rhombohedral CuNa5As2 (R-3m) was studied in MACE-MPA-0 (machine-learned potential), where its lowest ω_opt(Γ) (< 0 if imaginary) equals 55.48 cm-1.